DFT results

- tetragonal InAlSe2 (indium aluminum selenide) (space group I4/mcm, no. 140), hole-type charge carriers: r²SCAN+SOC (remark: The undoped crystal's own electrons and holes change the coefficient by 10 μV/K or more up to 10²¹ per cm³ at 300 K, up to 10²¹ at 600 K and up to 10²¹ at 900 K, and the second set's often at heavier doping and lower temperature too. Those values, of which some even have their sign reversed, hang on the overlap, and on giving electrons and holes the same relaxation time. r2SCAN can close a real gap. HSE06 gives these bands no gap) thermoelectric power (TEP) at 600 K with doping of 1e+18 per cubic centimetre 0 μV K⁻¹, thermoelectric power (TEP) at 600 K with doping of 1e+19 per cubic centimetre 1 μV K⁻¹, thermoelectric power (TEP) at 600 K with doping of 1e+20 per cubic centimetre 9 μV K⁻¹, thermoelectric power (TEP) at 600 K with doping of 1e+21 per cubic centimetre 52 μV K⁻¹
- hexagonal LiTaO2 (lithium tantalum oxide) (space group P63/mmc, no. 194), electron carriers: r²SCAN+SOC thermoelectric power (TEP) at 600 K with doping of 1e+18 per cubic centimetre -739 μV K⁻¹, thermoelectric power (TEP) at 600 K with doping of 1e+19 per cubic centimetre -541 μV K⁻¹, thermoelectric power (TEP) at 600 K with doping of 1e+20 per cubic centimetre -346 μV K⁻¹, thermoelectric power (TEP) at 600 K with doping of 1e+21 per cubic centimetre -166 μV K⁻¹
- AgAl3As2Te2 (space group P-4m2), holes: HSE06+SOC thermoelectric power (TEP) at 600 K with doping of 1e+18 per cubic centimetre 713 μV K⁻¹, thermoelectric power (TEP) at 600 K with doping of 1e+19 per cubic centimetre 514 μV K⁻¹, thermoelectric power (TEP) at 600 K with doping of 1e+20 per cubic centimetre 317 μV K⁻¹, thermoelectric power (TEP) at 600 K with doping of 1e+21 per cubic centimetre 117 μV K⁻¹
- orthorhombic palladium diselenide (space group Pbca, no. 61), hole-type charge carriers: HSE06+SOC thermoelectric power (TEP) at 600 K with doping of 1e+18 per cubic centimetre 418 μV K⁻¹, thermoelectric power (TEP) at 600 K with doping of 1e+19 per cubic centimetre 384 μV K⁻¹, thermoelectric power (TEP) at 600 K with doping of 1e+20 per cubic centimetre 193 μV K⁻¹, thermoelectric power (TEP) at 600 K with doping of 1e+21 per cubic centimetre 47 μV K⁻¹
- triclinic In2S2Se2Zn (space group P1, no. 1), hole-type charge carriers: HSE06+SOC thermoelectric power (TEP) at 600 K with doping of 1e+18 per cubic centimetre 597 μV K⁻¹, thermoelectric power (TEP) at 600 K with doping of 1e+19 per cubic centimetre 401 μV K⁻¹, thermoelectric power (TEP) at 600 K with doping of 1e+20 per cubic centimetre 223 μV K⁻¹, thermoelectric power (TEP) at 600 K with doping of 1e+21 per cubic centimetre 103 μV K⁻¹
- trigonal CN2O2Tm2 (space group P-3m1, no. 164), hole-type charge carriers: r²SCAN+SOC thermoelectric power (TEP) at 600 K with doping of 1e+18 per cubic centimetre 792 μV K⁻¹, thermoelectric power (TEP) at 600 K with doping of 1e+19 per cubic centimetre 594 μV K⁻¹, thermoelectric power (TEP) at 600 K with doping of 1e+20 per cubic centimetre 396 μV K⁻¹, thermoelectric power (TEP) at 600 K with doping of 1e+21 per cubic centimetre 201 μV K⁻¹
- B8O (space group Cm), holes: r²SCAN+SOC thermoelectric power (TEP) at 600 K with doping of 1e+18 per cubic centimetre 542 μV K⁻¹, thermoelectric power (TEP) at 600 K with doping of 1e+19 per cubic centimetre 348 μV K⁻¹, thermoelectric power (TEP) at 600 K with doping of 1e+20 per cubic centimetre 188 μV K⁻¹, thermoelectric power (TEP) at 600 K with doping of 1e+21 per cubic centimetre 131 μV K⁻¹
- monoclinic Ge3S4Sr (space group Pm, no. 6), hole-type charge carriers: r²SCAN+SOC (remark: The undoped crystal's own electrons and holes change the coefficient by 10 μV/K or more up to 10¹⁸ per cm³ at 900 K, and the second set's often at heavier doping and lower temperature too. Those values hang on the gap, and on giving electrons and holes the same relaxation time. r2SCAN usually makes a gap too narrow. HSE06 gives these bands a gap of 1.19 eV) thermoelectric power (TEP) at 600 K with doping of 1e+18 per cubic centimetre 635 μV K⁻¹, thermoelectric power (TEP) at 600 K with doping of 1e+19 per cubic centimetre 437 μV K⁻¹, thermoelectric power (TEP) at 600 K with doping of 1e+20 per cubic centimetre 240 μV K⁻¹, thermoelectric power (TEP) at 600 K with doping of 1e+21 per cubic centimetre 68 μV K⁻¹
- brucite magnesium hydroxide, electron carriers: r²SCAN+SOC thermoelectric power (TEP) at 600 K with doping of 1e+18 per cubic centimetre -482 μV K⁻¹, thermoelectric power (TEP) at 600 K with doping of 1e+19 per cubic centimetre -287 μV K⁻¹, thermoelectric power (TEP) at 600 K with doping of 1e+20 per cubic centimetre -116 μV K⁻¹
- monoclinic AlHO5S (space group C2/c, no. 15), hole-type charge carriers: HSE06+SOC thermoelectric power (TEP) at 600 K with doping of 1e+18 per cubic centimetre 780 μV K⁻¹, thermoelectric power (TEP) at 600 K with doping of 1e+19 per cubic centimetre 581 μV K⁻¹, thermoelectric power (TEP) at 600 K with doping of 1e+20 per cubic centimetre 383 μV K⁻¹, thermoelectric power (TEP) at 600 K with doping of 1e+21 per cubic centimetre 188 μV K⁻¹
- triclinic Y3AgO6 (yttrium silver oxide) (space group P-1, no. 2), electron carriers: r²SCAN+SOC (remark: The undoped crystal's own electrons and holes change the coefficient by 10 μV/K or more up to 10¹⁸ per cm³ at 900 K, and the second set's often at heavier doping and lower temperature too. Those values hang on the gap, and on giving electrons and holes the same relaxation time. r2SCAN usually makes a gap too narrow. HSE06 gives these bands a gap of 2.47 eV) thermoelectric power (TEP) at 600 K with doping of 1e+18 per cubic centimetre -686 μV K⁻¹, thermoelectric power (TEP) at 600 K with doping of 1e+19 per cubic centimetre -488 μV K⁻¹, thermoelectric power (TEP) at 600 K with doping of 1e+20 per cubic centimetre -292 μV K⁻¹, thermoelectric power (TEP) at 600 K with doping of 1e+21 per cubic centimetre -119 μV K⁻¹
- monoclinic lithium trititanate (Li2Ti3O7) (space group P21/m, no. 11), electron carriers: HSE06+SOC thermoelectric power (TEP) at 600 K with doping of 1e+18 per cubic centimetre -737 μV K⁻¹, thermoelectric power (TEP) at 600 K with doping of 1e+19 per cubic centimetre -538 μV K⁻¹, thermoelectric power (TEP) at 600 K with doping of 1e+20 per cubic centimetre -341 μV K⁻¹, thermoelectric power (TEP) at 600 K with doping of 1e+21 per cubic centimetre -154 μV K⁻¹